Computed values

formula  system  functional  remark  apparent activation energy relative to the separated neutral site and gas-phase H2O [eV]  EFS − E(site⁰) − E(H2O, gas) [eV]
regular near-interfacial C-C bond in SiO2-on-4H-SiC model 4 (polar basal planes)  1.1 Å into the 4H-SiC from interface 1, the Si face, (0001), of 4H-SiC against SiO2, total charge 0, reaction: C-C + H2O → C-OH + H-C  r²SCAN+rVV10  one path at one site in one model; not checked against measurements  2.96  1.03